At the GGA-PBEsol level, Li4MnVP3O12 in P1 shows a bulk modulus of 86 GPa.